| crystal | symmetry | system | method | surface energy γ [J/m2] |
|---|---|---|---|---|
| SrAuP | P63/mmc, no. 194 | (11-23)-oriented surface | r2SCAN meta-GGA | 0.81 |
| AsTeS2 | P1 | (001) surface | r2SCAN meta-GGA | 0.14 |
| Hf2Ti3Si4 | P41212 | (001) surface | r2SCAN meta-GGA | 2.38 |
| L10 CrPt | - | (100)-oriented surface | r2SCAN meta-GGA | 2.55 |